Crystal	Symmetry	Case	Theory	Interstitial H migration barrier along the lowest-energy path [eV]
scandium niobate (ScNbO4)	Cmcm	ion: H, by: interstitial, directions: 1	r2SCAN (on a learned potential's structures, which DFT didn't relax again where its forces were small, with any size correction from that potential's own relaxations)	0.11
InGaO3 II	-	-	r2SCAN (on a learned potential's structures, which DFT didn't relax again where its forces were small, with any size correction from that potential's own relaxations)	0.29
Al3VO6	Pna21	-	r2SCAN+U (on a learned potential's structures, which DFT didn't relax again where its forces were small, with any size correction from that potential's own relaxations)	1.23
vanadium ditelluride (VTe2)	C2/m	ion: H, by: interstitial, directions: 1	r2SCAN+rVV10 (on a learned potential's structures, which DFT didn't relax again where its forces were small, with any size correction from that potential's own relaxations)	0.12